[PBE] ordered Hf₀.₅Zr₀.₅O₂ in Pmmn, #59, (100) slab, 7.2 Å thin film: surface energy = 0.91 J/m2
[MACE-MPA-0 (machine-learned potential)] RuPdGe2 in Pmn21, (010) surface, 5.8 Å film: surface energy = 1.53 J/m2